Simulation summary

HSEsol run on Ta5W (space group P4/mmm, No. 123) finished: lowest optical phonon at the zone centre (negative if imaginary) = 35.46 cm⁻¹
rev-vdW-DF2 run on LaScSb (space group P4/nmm, No. 129) finished: density of states within about 0.4 eV of the Fermi level = 1.264 states/eV per atom
HISS+SOC run on WRu3 (space group Pm-3m, No. 221) finished: density of states within about 0.2 eV of the Fermi level = 0.683 states/eV per atom, mean Fermi velocity = 5.895 10⁵ m/s
HSE06 run on CsNa2P (space group Pmmn, No. 59) finished: lattice constant a = 4.978 Å, lattice constant b = 6.965 Å, lattice constant c = 7.382 Å, density = 2.723 g/cm³, mean distance to the nearest neighbour = 3.130 Å
PBEsol run on Au2ZnSiSe2S2 (space group C2, No. 5) (remark: without LO-TO splitting) finished: highest zone-center phonon = 464 cm-1
SOGGA run on CaGa2Bi2O7 (space group R32) finished: calculated smallest direct gap = 3.165 eV
r2SCAN-L run on CdZn4Se2Te3 (space group R3m, No. 160) (remark: doubtful: it includes the strain energy of another functional's geometry) finished: formation energy = -0.59 eV/atom
PBEsol run on In3Au3AlAs7 (space group R3m) finished: volume = 25.4 Å³/atom
PET-MAD-S 1.6+D3(BJ) (machine-learned potential) run on NaLuPoTe (space group R-3m, No. 166) finished: formation energy = -1.37 eV/atom
PBEsol run on CdZn5S4Se2 (space group P3m1), at 2 GPa finished: calculated band gap = 1.42 eV
WC run on CrMn2Ru (space group Fm-3m, No. 225) (remark: doubtful) finished: calculated band gap = 0.00 eV
SCAN0 run on Cs2Ag2SeTe (space group P4mm), on the lattice of Cs2Na2SeTe finished: calculated smallest direct gap = 2.456 eV
r2SCAN+D3(BJ)-ATM run on MgCd3S3Se (space group Pm, No. 6) finished: electron effective mass = 0.18 m_e
PET-OMat-S (machine-learned potential) run on MgPtIn (space group F-43m) (remark: without LO-TO splitting) finished: highest zone-center phonon = 215 cm-1
HSE06 run on VRuCu2 (space group P4/mmm) finished: elastic constant C13 = 139.6 GPa, elastic constant C33 = 280.2 GPa, elastic constant C44 = 109.1 GPa, Poisson's ratio (Hill average) = 0.355
r²SCAN run on In2Ga5N4As3 (space group Cm) finished: density = 6.096 g/cm³, mean distance to the nearest neighbour = 2.096 Å, lattice constant a = 15.70 Å, lattice constant b = 3.604 Å, lattice constant c = 8.884 Å, β of the conventional cell = 111.4 °